- Pd9Al2Te (palladium aluminum telluride) (space group P4/mmm): r2SCAN real part ε1 of the complex permittivity for 633 nm light -4.8, absorptive part ε2 of the complex permittivity for 633 nm light 31
- K3Pr3ZrS8 (potassium praseodymium zirconium sulfide) (space group R-3m): r2SCAN+rVV10 valence-band separation Ev1 − Ev2 0.00 eV